DFT results

DFT (r2SCAN) gives MnTlF₆ (space group R3̄, rhombohedral) (lattice fixed to that of TlCoF₆) (remark: doubtful: the run may have ended in a false, metastable or unconverged electronic or spin state) a net magnetic moment μ of 0.3 μ_B/atom.